Computed values

| Compound | Space group | Theory | Static dielectric constant κ | measured |
|---|---|---|---|---|
| GaLa3OS5 | Pnma | r²SCAN | 19 | - |
| FeGaO5Sr2 | Cmc2_1 | r²SCAN+U and HSE06 | 17 | - |
| LiCoAsO4 | Pnma | r²SCAN+U and HSE06 | 8 | - |
| AgGaTe2 | P2_1/c | r²SCAN and r²SCAN+rVV10 | 13 | AgGaTe2 (chalcopyrite, I-42d): static permittivity 15 (in the basal plane) |
| Y4MnS7 | Cm | r²SCAN and HSE06 | 30 | - |
| Li8TaO6 | P-1 | r²SCAN and HSE06 | 12 | - |
| antifluorite K2Te | - | r²SCAN and r²SCAN+rVV10 | 5 | - |
| langasite-type Ba3Ga2Ge4O14 | - | r²SCAN | 10 | - |
| GeHg2O4 | Fddd | r²SCAN | 11 | - |
| BSe3Tl | Cc | r²SCAN | 21 | - |
| CaHNaO4Si | P2_1 | r²SCAN | 9 | - |
| CaMo2O4 | Fd-3m | PBEsol+U | 9 | - |
| Cr2O6TiZn | R3 | r²SCAN+U and HSE06 | 15 | - |
| orthorhombic perovskite CoO3Tb | - | r²SCAN+U | 16 | - |
| PtS4Sn | P2/m | r²SCAN and r²SCAN+rVV10 | 13 | - |
| AgGaTe4Zn2 | I-42m | r²SCAN and r²SCAN+rVV10 | 11 | - |
| Dy2O4Sr | Pnma | r²SCAN | 19 | - |
| CoF6Hf | R-3 | r²SCAN+U and HSE06 | 6 | - |
| HfO4Sn | Cmmm | r²SCAN | 16 | - |
| O5Sc2Ti | Cmcm | r²SCAN | 21 | - |
| wolframite-type MoNiO4 | P2/c | PBEsol+U | 17 | - |
| BaSr4Te5 | I4/mmm | r²SCAN and r²SCAN+rVV10 | 11 | - |
| Ba3F12Y2 | P4/mbm | r²SCAN | 13 | - |
| AgSe2SrTeY | Cmcm | r²SCAN and r²SCAN+rVV10 | 16 | - |
| AgCuCrF6 | C2/c | r²SCAN+U and HSE06 | 6 | - |
| BaHgS2 | Pmc2_1 | r²SCAN and r²SCAN+rVV10 | 14 | - |
| Bi6MoO12 | R-3 | r²SCAN | 77 | - |
| O5Sc2Se | P2_1/c | r²SCAN | 11 | - |
| N2PtSr2 | I4/mmm | r²SCAN and HSE06 | 17 | - |
| AlLa3O6 | Cmc2_1 | r²SCAN | 17 | - |
| CsH5N2 | Pnma | r²SCAN | 7 | - |
| MnInAlF6 | P312 | r²SCAN+U and HSE06 | 13 | - |